Calculated properties

Hg₂SnSiAs₄ (I4̄), (001)-plane biaxial strain: +1%
functional: DFT-PBEsol
mean atomic volume: 26.1 Å3/atom

Rb₂NaLiZn₂Se₄ (C222)
functional: DFT-HSE06
calculated density: 4.115 g cm⁻³
⟨dNN⟩: 2.758 Å
length of lattice vector a: 6.046 Å
lattice parameter b: 14.30 Å
unit-cell parameter c: 6.045 Å
mean distance between the rubidium site and the 20 closest atoms: 3.999 Å

Ta10CoCu (C2/m)
functional: DFT-r2SCAN
magnetic moment per atom: 0.08 μB/atom

BeZn4Se2Te3 (Cm)
functional: DFT-PBEsol
remark: without LO-TO splitting
highest phonon wavenumber at q = 0 (without LO–TO splitting): 481 1/cm

KRb3Cl4F4 (Amm2)
functional: PET-MAD-S 1.6 (machine-learned potential)
Voigt–Reuss–Hill shear modulus: 8.25 GPa
Hill-averaged Young's modulus: 22.17 GPa
highest phonon frequency at q = 0 for the cell used in the calculation: 441.5 1/cm
excess enthalpy over a mechanical mixture of I4/mmm RbClF and I4/mmm KClF: 4.372 meV/atom
Voigt-Reuss-Hill Poisson ratio ν_VRH: 0.344
longitudinal wave speed cL in a polycrystal: 3.429 km s⁻¹

ScPt2Ga4 (R-3m)
functional: HSE12s
mean atomic volume: 16.6 Å3/atom

NaLi2Zr3Rh3Sn3 (Imm2)
functional: HISS
bulk elastic modulus: 139 GPa

Pb₃SnSTe₃ (R3m)
functional: PET-MAD-S 1.6 (machine-learned potential)
mean atomic volume: 32.3 Å3/atom

MgZn₃S₂Se₂ (R3m)
functional: MACE-MPA-0 (machine-learned potential)
mean atomic volume: 22.8 Å3/atom

TaWSe₂Te₂ (P3m1), (0001)-plane biaxial strain: +1%
functional: r²SCAN+rVV10
wavenumber of the lowest-lying optical phonon at the Brillouin zone centre (negative if imaginary): 18.97 1/cm

Ga₄NAs₂Sb (I4̄2m)
functional: DFT-PBEsol
bulk elastic modulus: 81 GPa

BaTe (P63/mmc), at 1.5 GPa
functional: DFT-HSE06
computed band gap: 2.42 eV

In2Al2N3Sb (Pm), +3% biaxial strain in the (100) plane, other dimensions held
functional: PET-OMat-S (machine-learned potential)
wavenumber of the lowest-lying optical phonon at the Brillouin zone centre (negative if imaginary): 66.44 1/cm

La₂InTe (Cmcm)
functional: PET-MAD-S 1.6 (machine-learned potential)
bulk elastic modulus: 61 GPa

InGa2AlN2P2 (Pm)
functional: r²SCAN+SOC
formation enthalpy: -0.37 eV per atom

Cu₂CdSiS₂TeSe (P1)
functional: DFT-HSE06
formation enthalpy: -0.52 eV per atom